At the r2SCAN level, La₅RhAu₂ in Pbam, No. 55 shows an electrons per atom (filled shells, Au 5d) of 9.5 and a band centre from the Fermi level (filled shells, Au 5d) of -4.95 eV.